DFT results

Q: What does LDA give for B2 Fe3 Ni1 (space group Fmm2, No. 42)?
A: The magnetic moment per atom is 0.93 μB per atom.